RuSi₃Th in No. 107, (1 0 0) surface, 6.3 Å film; PET-OMat-S (machine-learned potential); surface energy: 1.4 J/m²
HfRuSi in No. 62, (1 0 0) surface, 15.9 Å film; hybrid DFT (HSE06) (remark: doubtful: it includes the strain energy of another functional's geometry); surface energy: 2.9 J/m²
CaINSr in No. 166, (112̄0) surface, 9.6 Å film; DFT (r2SCAN); surface energy: 0.6 J/m²
NbNi3 in P63/mmc, (0001) surface, 8.5 Å film; DFT-PBEsol; surface energy: 2.4 J/m²
LiYbPb in P-6m2, (11-20) surface, 9.7 Å film; r²SCAN+rVV10; surface energy: 1.0 J/m²
Fe4Al3 in I4/mmm, (101) surface, 8.7 Å film; DFT (r2SCAN); surface energy: 2.2 J/m²
GaAlS2Se in Cm, (010) surface, 9.3 Å film; DFT-PBEsol (remark: doubtful: the cells may differ in a second way, such as a distortion that only some of them made, so their differences needn't come from the stated change); surface energy: 0.5 J/m²
AsCuGa₂Se₂ in No. 36, (0 1 0) surface, 3.4 Å film; MACE-MPA-0 (machine-learned potential); surface energy: 0.3 J/m²